Simulation summary

Within PBEsol, CoPd [R-3m] (-0.75% biaxial strain in the (10-10) plane) is found to have a magnetic moment of 1.11 Bohr magnetons per atom. Experimentally, unstrained CoPd (phase not stated) has a saturation moment per atom of 1.16 μB. Within r2SCAN, NbVO4 [Cmmm] is found to have a magnetic moment of 0.33 Bohr magnetons per atom. FeMnPt6 [P4/mmm] was studied in WC, where its magnetic moment equals 1.09 Bohr magnetons per atom. CdMn5Se6 [C2/m] was studied in WC (remark: not the ground state), where its magnetic moment equals 1.90 Bohr magnetons per atom. MoS2Te2V [P-6m2] was studied in LDA, where its magnetic moment equals 0.08 Bohr magnetons per atom. FeNi4Pd2Pt [P4mm] (+0.75% uniaxial strain parallel to [001]) was studied in r2SCAN, where its magnetic moment equals 0.89 Bohr magnetons per atom. Within PBE+U, Cr2O8P2Sr [P1] is found to have a magnetic moment of 0.61 Bohr magnetons per atom. Within PBEsol, B2 NiMn [Pm-3m] (at 16 GPa) is found to have a magnetic moment of 2.12 Bohr magnetons per atom.